Computed values

cleavage of the Ge–Si bond by aqueous F⁻ in the Ge(OH)F2-SiH3 cluster model of SiGe, extra explicit waters: 3, etchant: 1 M, mechanism: associative
functional: ωB97M-V/C-PCM//B3LYP-D4
remark: this method missed its lab check; the change with temperature is unreliable; ωB97M-V's barriers for Ge and SiGe are far above those from measured etch rates
log10 of the reaction rate per bond in 1/s from the Eyring equation at 80 °C with 1 M etchant: -9.5

m-HfO2(001)/a-SiO2 heterostructure, O atom (bonded to 4 Hf at 2.14 to 2.27 Å; 2.4 Å from the defect's centre; 5.1 Å into the monoclinic HfO2 from the interface) at an O vacancy (charge 0; 5.9 Å into the monoclinic HfO2 from the interface) in a stack
functional: HSE06 ΔSCF
remark: atoms' shifts narrowly missed their lab check; one small model of the interface
shift in the oxygen 1s binding energy from its average in the interior of the monoclinic HfO2 in the structure without the defect: 0.38 eV

short-circuited Mo(110)/Pca2_1-ZrO2(001)/Mo(110) heterostructure, 8 cation planes thick, bcc Mo strained to fit the film, abrupt single-domain model, polarization counted from cubic fluorite, with 1/2 O removed for each outermost cation at its top interface, at the top electrode
functional: r2SCAN+rVV10
remark: this method missed its lab check; includes any change in the interface's bonding
ΔΦB for electrons (P away from electrode − P toward electrode): 0.30 eV
effective electrode screening length (λ_eff): 0.026 Å

Zr(C2H5)I3* → ZrI3* + C2H5* on aluminum-terminated D0₂₃-phase ZrAl3(110)
functional: harmonic transition-state theory on optB88-vdW//rev-vdW-DF2
remark: the same calculation in rev-vdW-DF2 missed its lab check on barriers
lg(k_fwd/s⁻¹) at 200 °C: 7.5
lg(k_fwd/s⁻¹) at 300 °C: 8.6
lg(k_fwd/s⁻¹) at 400 °C: 9.3
lg(k_rev/s⁻¹) at 300 °C, site-normalised, unit coverages: 8.9

rhombohedral LaAlO3 (R-3c), interstitial H, charge -1, Ci symmetry, local vibrational mode: the highest of 3
functional: r2SCAN
kinetic energy distribution (KED) fraction for the H atom in the defect: 0.99
angle between the c axis and the displacement of the defect H atom: 55 deg

free-standing rock-salt (Fm-3m) AlN(110) slab with 10 cation layers, 2 by 2 cell, each surface having taken up 5 H2O for every 46 Å²
functional: r2SCAN+rVV10
remark: not checked against measurements
formation energy from bulk wurtzite (P63mc) and free H2O molecules at 0 K: -102.1 meV per cation
ΔE_parent−wz with bulk wurtzite (P63mc) as reference: 289.1 meV per cation

amorphous multicomponent oxide with In, Ga and Zn cations in a mole ratio of 1:4:1, O atom (bonded to 1 In and 3 Ga; to 1 In and 2 Ga without the defect; 2.65 Å from the defect) at an O vacancy holding two H (charge 0; as two H on metals; the missing O was bonded to 2 Ga and 1 Zn; nearest metals Ga at 1.8 Å, Ga at 2.4 Å, Zn at 2.6 Å, Ga at 3.0 Å and Ga at 3.6 Å)
functional: r2SCAN
remark: not checked against measurements; a learned potential made the glass; includes a lasting rearrangement of the glass; with the core hole its sign may differ
initial-state O 1s core-level shift (CLS) from the mean O binding energy in the defect-free film: -0.02 eV
change in the atom's initial-state O 1s binding energy on introducing the defect: -0.01 eV

indium zinc oxide (amorphous, 1 In per 5 Zn), Zn atom (neighbours O at 1.92, 1.95 and 2.00 Å; H at 1.63 Å; nearest metal Zn at 2.64 Å; 1.63 Å from the defect) at interstitial H (charge -1; as H on metal; nearest metals Zn at 1.6 Å, Zn at 1.7 Å, Zn at 2.9 Å, Zn at 3.2 Å and Zn at 3.2 Å)
functional: HSE06 ΔSCF on r2SCAN geometries
remark: not checked against measurements; a learned potential made the glass; usually not the lowest form at this charge; includes a lasting rearrangement of the glass; without the cell's charged background, about 0.2 eV higher per unit of positive charge
Zn 2p core-level binding energy shift relative to the Zn average in the defect-free film: -0.04 eV

N dangling bond (backed by two Si) near the interface of Si3N4 on the polar faces of Al0.25Ga0.75N, 2.4 Å into the amorphous Si3N4 from interface 2, the N face, (000-1), of Al0.25Ga0.75N against Si3N4, total charge 0, reaction: N-H + H′2 → N-H′ + HH′
functional: RPBE
remark: one path at one site in one model; an end point may not be fully relaxed; the path dips below its end; not checked against measurements
ΔE = E_final − E_initial: 0.00 eV

4H-SiC, beryllium-for-silicon substitution neighboring an arsenic-for-silicon substitution, 4H polytype, charge -1, on the Si site with 4 C at 1.89 to 1.90 Å, atom: C with 2 Si at 1.86 Å, 1 As at 1.88 Å and 1 Be at 1.91 Å, 1.9 Å from the defect
functional: r2SCAN
QTAIM atomic charge of C in the ground state: -2.19 e
change in C Bader charge relative to the perfect crystal: 0.54 e

BAs (F-43m) with Sn replacing 1.56% of the B atoms (5.7×10²⁰ cm⁻³), periodically repeated neutral dopants, lattice constants fixed at the undoped r2SCAN values, no SOC
functional: r2SCAN
remark: not checked against measurements
penetration of the Fermi level into the conduction band: 0.172 eV

Mo(C6H6)2* dissociation into Mo(C6H6)* and C6H6* on O-precovered Mo(110) (11.4 O/nm²), lateral cell area: 1.75 nm²
functional: r2SCAN+rVV10//rev-vdW-DF2
remark: this method puts whole depositions too far uphill; includes a transfer of charge that depends on the cell, and is probably overstated; the layer rearranges into a higher form than its reference, and a lower one may exist; the layer has a lower arrangement that the search missed
ΔE_rxn (species adsorbed separately): -1.14 eV

short-circuited W(110)/Pca2_1-ZrO2(001)/W(110) heterostructure, 8 cation planes thick, bcc W strained to fit the film, abrupt single-domain model, polarization counted from cubic fluorite, with 1 O added for each outermost cation at its top interface, polarized away from the top interface
functional: r2SCAN+rVV10
remark: not checked against measurements
out-of-plane electric field in the film (negative when opposite to the polarization): 0.1 MV/cm

A-type La2O3, copper-for-lanthanum substitution, μ_tot(q = +2) = 2 μB, μ_tot(q = +1) = 1 μB
functional: HSE06
remark: it has rearranged away from the named sites; the same atoms are lower as another defect; such values missed their lab check
effective vibrational quantum ħΩ at charge +2 along the generalized coordinate Q between charge states +2 and +1: 20 meV
E(q = +1, Req of q = +2) − E(q = +1, Req of q = +1): 1.13 eV
Huang–Rhys factor S for relaxation in charge state +1 from the geometry of charge state +2: 40
effective vibrational quantum ħΩ at charge +1 along the generalized coordinate Q between charge states +2 and +1: 23 meV
emission linewidth at 0 K for electron capture by the +2 charge state: 0.46 eV

monoclinic ZrO2 (P21/c), titanium-for-zirconium substitution neighboring a nitrogen-for-oxygen substitution, charge 0, spin 1/2, on the O site with 3 Zr at a mean 2.09 Å, about C1 symmetry, nucleus: Zr with 6 O at 2.03 to 2.28 Å and 1 N at 2.24 Å, 2.24 Å from the atom with the most spin
functional: HSE06
remark: hardly checked against measurements for such a metal; this charge is never the stable one; the isotropic part lacks core polarization
⁹¹Zr dipolar hyperfine term T (A∥ = a_iso + 2T): -0.48 MHz

gaseous MgClBr, name: bromochloromagnesium
functional: G0W0@ωB97X-D3(BJ)//ωB97X-D3(BJ)
vertical ionization energy from occupied level 1 (counted from the HOMO, degenerate levels as one): 11.0 eV

O vacancy with 2 N in place of 2 O beside it near the interface of amorphous Al2O3 on β-Ga2O3(-201), 1.1 Å into the a-Al2O3 from interface 1
functional: HSE06
remark: one site in one model; a metastable level; the glass itself may hold the carrier; involves a charge at which two N have bonded as N2 or its anion; the defect moves or rebonds away from this site; includes a wider rearrangement of the stack; this method missed its lab check
thermodynamic transition level ε(+4/+3) relative to the β-Ga2O3 VBM: 0.89 eV

alpha-GaN, phosphorus-for-nitrogen substitution neighboring a manganese-for-gallium substitution, charge 0, spin 2, about C3v symmetry, nucleus: Ga with 4 N at 1.92 to 1.96 Å, 3.25 Å from the atom with the most spin, mean of 6 alike
functional: DD-PBE0 on HSE06 geometries
remark: the isotropic part lacks core polarization
gallium-69 contact hyperfine constant: 17.8 MHz
anisotropic part (A∥ − a_iso)/2 of the ⁶⁹Ga hyperfine interaction: 1.06 MHz

amorphous multicomponent oxide with In, Ga and Zn cations in a mole ratio of 2:1:1, O atom (bonded to 1 In and 2 Ga; 3.80 Å from the defect) at an O vacancy with one H 3.7 Å away (charge -1; as H on metal; the missing O was bonded to 1 In, 1 Ga and 1 Zn; the metals nearest to the vacant site are In at 2.2 Å, In at 2.6 Å, Ga at 3.3 Å, Zn at 3.6 Å and Ga at 3.8 Å)
functional: r2SCAN
remark: not checked against measurements; a learned potential made the glass; it may ionize in a larger cell; metals trap two of the electrons, and in HSE06 such forms are almost never as stable as charge +1; includes a lasting rearrangement of the glass; without the cell's charged background, about 0.2 eV higher per unit of positive charge; with the core hole its sign may differ
initial-state O 1s core-level shift (CLS) from the mean O binding energy in the defect-free film: 0.45 eV
change in the atom's initial-state O 1s binding energy on introducing the defect: -0.14 eV

the gas-phase dissociation TeMe(OtBu)⁻ → Te(OtBu) + CH3⁻
functional: ωB97M-V//ωB97X-D3(BJ)
remark: not checked against measurements
energy of dissociation at 0 K: 2.72 eV

clean Cu(100), ordered monolayer of C6H6O (R-OH → RO* + ½ H2, R = phenyl), molecules packed at 3.94 per nm², 2 to a cell
functional: rev-vdW-DF2
remark: this kind of calculation missed its lab check
SAM thickness (uncoated surface's top atom to molecules' top atom, H atoms excluded): 4.5 Å

amorphous multicomponent oxide with In, Ga and Zn cations in a mole ratio of 2:3:1, Ga atom (with a share of the trapped electrons; neighbours O at 1.89, 1.91 and 2.04 Å; nearest metal Zn at 2.62 Å; 1.51 Å from the defect) at an O vacancy (charge 0; the missing O was bonded to 2 Ga and 1 Zn; nearest metals Ga at 1.5 Å, Zn at 1.8 Å, In at 2.5 Å, Ga at 3.0 Å and Zn at 3.2 Å)
functional: HSE06 ΔSCF on r2SCAN geometries
remark: not checked against measurements; a learned potential made the glass
Ga 2p core-level binding energy shift relative to the Ga average in the defect-free film: -0.76 eV

amorphous InGaZnO4 surface at a coverage of 6.9 OH per nm², C atom (in C4H13N2OSn; bonded to 3 H and N; C-N 1.46 Å; one of 2 alike) of the adsorbed product of the step O-Sn(NMe2)3* + H2O → O-Sn(NMe2)2(OH)* + HNMe2 (earlier: Sn(NMe2)4 binds at O-H and loses NMe2 as HNMe2), areal coverage of 0.86 per square nanometer
functional: PBEsol ΔSCF on r2SCAN+rVV10 geometries
remark: not checked against measurements; one small patch, and a learned potential made the glass; the surface is metastable, as it has a lower form; the product may have lower forms
C 1s CLS w.r.t. C coordinated to 3 H and 1 N in a free Sn(NMe2)4 molecule: -1.27 eV

the product complex of the gas-phase protolysis Rh(MeCp)(chd) + HI → Rh(chd)I + MeCpH, singlet; MeCpH: 1-methylcyclopentadiene, chd: 1,3-cyclohexadiene
functional: PBE0-D3(BJ)//ωB97X-D3(BJ)
remark: not checked against measurements
enthalpy minus the summed enthalpies of the isolated reactants, all at 298 K: -54.0 kJ mol⁻¹

the reaction SiH3N(CH3)2* → N(CH3)2* + SiH3* on Si-terminated tetragonal WSi2(112) precovered with 6.4 Br per nm², 1.24 nm² cell
functional: harmonic transition-state theory on r2SCAN+rVV10//rev-vdW-DF2
remark: the same calculation in rev-vdW-DF2 missed its lab check on clean surfaces' barriers; the surface itself rearranges; the layer has a lower arrangement that the search missed; may be too fast, as any rise to the separated fragments isn't counted
lg(k_fwd/s⁻¹) at 200 °C: -9.1
lg(k_fwd/s⁻¹) at 300 °C: -5.8
lg(k_fwd/s⁻¹) at 400 °C: -3.5

reconstructed amorphous Al2O3 with OH, then OH replaced by Cl at 5.4 per nm², recoil ejection of AlCl2 from the surface, single trajectory, recoil energy 23.68 eV, whole AlCl2 group kicked along the outward surface normal, 2 Al–O bonds to the surface, group's Al atom 1.77 Å below the topmost atom, 1.11 nm² cell, 0 K
functional: r2SCAN molecular dynamics
remark: a learned potential made the glass
normal component of the AlCl2 kinetic energy after 7.9 fs: 22.38 eV
normal component of the AlCl2 kinetic energy after 15.9 fs: 20.18 eV
normal component of the AlCl2 kinetic energy after 24.04 fs: 18.16 eV
normal component of the AlCl2 kinetic energy after 32.35 fs: 16.45 eV
normal component of the AlCl2 kinetic energy after 40.85 fs: 14.90 eV
normal component of the AlCl2 kinetic energy after 51.08 fs: 13.14 eV

the reaction Al(acac)(CH3)2* → Al(CH3)2* + acac* on Ni(111), acac: acetylacetonate
functional: rev-vdW-DF2
remark: this method missed its lab check; a pose with a barely broken bond is lower; DFT didn't follow the whole path
activation barrier relative to the adsorbed reactant: 0.75 eV

α-cristobalite SiO2(101) with 4.9 single silanols per nm², band of the Si-O stretch of OH bonded to Si (mixed with the bend of OH bonded to Si; motion of the slab's own bonds; the higher in wavenumber of 2 such; 6 modes per cell) at the reacting site before the step O-HfCl3* + Me2NNH2 → O-HfCl2(NHNMe2)* + HCl (earlier: HfCl4 binds at O-H and loses Cl as HCl), 1.6 nm² cell
functional: PBEsol
remark: such values missed their lab check in r2SCAN+rVV10
harmonic band position averaged over modes with intensities as weights: 930 1/cm

reorganized amorphous Si3N4 network with fluorine and NH present, one impact of a neutral 50 eV Ar atom, θ = 30°, impact parameters 1.59 Å to H at 1.0 Å below the top and 1.66 Å to N at 1.8 Å below the top, T = 0 K, depth z positive into the slab from the highest host atom, z < 0 above it
functional: r2SCAN molecular dynamics
remark: one trajectory, not a mean; a learned potential made the glass
projectile dNN (t = 27.5 fs): 1.54 Å
projectile dNN (t = 28.8 fs): 1.51 Å
projectile dNN (t = 101.9 fs): 2.46 Å
projectile dNN (t = 247.8 fs): 2.45 Å
projectile dNN (t = 369.3 fs): 2.39 Å
projectile dNN (t = 531.3 fs): 2.33 Å

an adatom of Cs on free-standing monolayer 2H-MoS2
functional: rev-vdW-DF2
remark: depends on the cell's size; not checked against measurements
binding energy of the free neutral atom to the sheet (positive if bound): 1.96 eV

amorphous-phase GeSe, reaction Ge-Se + HCl → Ge-Cl + H-Se of one molecule with one Ge-Se bond, for one 2.55 Å Ge–Se bond chosen for its low-energy transition state, attacked Ge coordinated by 2 Se, leaving Se by 2 Ge, Ge–Se–Ge angle 107°
functional: r2SCAN+rVV10
remark: not checked against measurements; a learned potential made the glass
encounter complex energy relative to the infinitely separated molecule and glass: 0.05 eV

AlGaSb2 (P-4m2), tin-for-aluminum substitution, ordered structure, atoms exchanged with the bulk elements
functional: rev-vdW-DF2 with HSE06 band edges
remark: not checked against measurements
midgap formation energy: 0.78 eV
stable charge state q at midgap EF: 1 e